First-principles data

conversion of Ir(acac)(CO)₂* to co-adsorbed Ir(CO)₂* and acac* on Ir(111) covered beforehand with 5.6 CO per nm², 1.61 nm² cell, acac: acetylacetonate by rev-vdW-DF2 (remark: this method missed its lab check on clean surfaces' barriers; DFT didn't follow the whole path) → ETS − EIS, with the adsorbed reactant as initial state 1.02 eV, TS energy vs. gas-phase reactant -1.08 eV
reaction Ti(CH3)2Cp2* → Ti(CH3)Cp2* + CH3* on Si-terminated C54-TiSi2(111) precovered with 3.9 N(CH3)2 per nm², simulation cell of 1.82 nm² in the surface plane by r2SCAN+rVV10//rev-vdW-DF2 (remark: the same calculation in rev-vdW-DF2 missed its lab check on clean surfaces' barriers; the search may have missed a lower arrangement of the layer) → ETS − EIS, with the adsorbed reactant as initial state 0.90 eV, TS energy vs. gas-phase reactant 0.29 eV, coverage-induced shift of the transition-state energy from its clean-surface value, both relative to the gas phase 0.91 eV
the reaction NH3* → NH2* + H* on Ru(0001) precovered with 1.3 hfac per nm², 1.59 nm² cell, hfac: hexafluoroacetylacetonate by rev-vdW-DF2 (remark: this method missed its lab check on clean surfaces' barriers) → ETS − EIS, with the adsorbed reactant as initial state 1.56 eV, Ea of the reverse step, with the products adsorbed apart as the reference 1.32 eV
surface reaction C₂H₄_ads → CH₂CH_ads + H_ads on single-crystal Rh(100) by r2SCAN+rVV10//rev-vdW-DF2 (remark: the same calculation in rev-vdW-DF2 missed its lab check) → ETS − EIS, with the adsorbed reactant as initial state 0.30 eV, TS energy vs. gas-phase reactant -1.37 eV